Calculated properties

When rhombohedral BiGaGeTe₄ (space group R3m) (+1% biaxial strain in the (0001) plane) is calculated with rev-vdW-DF2, the energy relative to the unstrained cell is 0.992 meV/atom and the mean in-plane stress, positive in tension is 0.574 GPa.